Computed values

Task: estimate the r2SCAN+rVV10 result for the ligand transfer F* + SiCl2(CH3)2 → Cl* + SiFCl(CH3)2, which hands Cl to a top Hf atom (originally bonded to 6 F) on amorphous HfF4 (1.39 nm² cell) (remark: one site of one small amorphous model).
Answer: QTAIM charge of the reacting F atom in the transition state -0.81 e, QTAIM charge of the reacting Hf atom in the transition state 2.86 e, QTAIM charge of the reacting Si atom in the transition state 2.93 e and QTAIM charge of the reacting Cl atom in the transition state -0.65 e

Task: estimate the r2SCAN+rVV10 result for the etch step *MoF + *F → MoF2(g) (the Mo is an adatom, and takes F from the terrace) on Mo(110) whose terrace holds 0.9 F atoms per nm² (surface area of 1.12 nm² per cell).
Answer: QTAIM charge of the reacting F atom in the transition state -0.75 e

Q: What does r2SCAN+rVV10 give for the etch step HF(g) → F (on 1 Ag) + H (on 3 Ag) (HF breaking its H-F bond) on bare Ag(111) (1.15 nm² cell)?
A: The QTAIM charge of the reacting F atom in the transition state is -0.69 e and the QTAIM charge of the reacting H atom in the transition state is 0.11 e.

Task: estimate the r2SCAN+rVV10 result for the ligand transfer F* + AlCl(CH3)2 → CH3* + AlFCl(CH3), which hands CH3 to a top Ga atom (originally bonded to 3 F and 2 O) on fluorinated beta-Ga2O3(010), 11.6 F/nm² (surface area of 1.37 nm² per cell) (remark: the saddle covers only a later part of the step; the saddle may be that of another motion; the surface is metastable, as it has a lower form).
Answer: QTAIM charge of the reacting F atom in the transition state -0.75 e, QTAIM charge of the reacting Al atom in the transition state 2.50 e and QTAIM charge of the reacting C atom in the transition state -0.36 e

Task: estimate the r2SCAN+rVV10 result for the ligand transfer F* + Si(CH3)4 → CH3* + SiF(CH3)3, which hands CH3 to a top Al atom (originally bonded to 6 F) on α-AlF3(01-12), six-coordinated site (surface area of 1.92 nm² per cell).
Answer: QTAIM charge of the reacting F atom in the transition state -0.87 e, QTAIM charge of the reacting Si atom in the transition state 2.83 e and QTAIM charge of the reacting C atom in the transition state -0.69 e

Task: estimate the r2SCAN+rVV10 result for the ligand transfer F* + AlCl(CH3)2 → CH3* + AlFCl(CH3), which hands CH3 to a top La atom (originally bonded to 9 F) on (0001) LaF3 (surface area of 1.33 nm² per cell).
Answer: QTAIM charge of the reacting F atom in the transition state -0.88 e, QTAIM charge of the reacting Al atom in the transition state 2.49 e and QTAIM charge of the reacting C atom in the transition state -0.49 e

Q: What does r2SCAN+rVV10 give for the ligand transfer F* + AlCl(CH3)2 → CH3* + AlFCl(CH3), which hands CH3 to a top Hf atom (originally bonded to 6 F) on glassy HfOF2 (surface area of 1.39 nm² per cell) (remark: one site of one small amorphous model)?
A: The QTAIM charge of the reacting F atom in the transition state is -0.85 e, the QTAIM charge of the reacting Hf atom in the transition state is 2.85 e, the QTAIM charge of the reacting Al atom in the transition state is 2.46 e and the QTAIM charge of the reacting C atom in the transition state is -0.77 e.

Task: estimate the r2SCAN+rVV10 result for the ligand transfer F* + HI → I* + HF, which hands I to a top Al atom (originally bonded to 3 O and 3 F) on F-terminated α-Al2O3(0001) (15.3 F/nm²) (surface area of 1.37 nm² per cell).
Answer: QTAIM charge of the reacting F atom in the transition state -0.77 e, QTAIM charge of the reacting H atom in the transition state 0.66 e and QTAIM charge of the reacting I atom in the transition state -0.60 e